First-principles data

SrAcCrO₄ in I4mm | r²SCAN | ρ: 7.39 g/cm³ | energy relative to competing phases: -5 meV/atom | atomization energy per atom: 6.01 eV atom⁻¹
Ta2V3C4 in C2/m | LDA | ρ: 10.15 g/cm³ | energy relative to competing phases: 82 meV/atom | electronic DOS g(E_F): 0.42 per eV per atom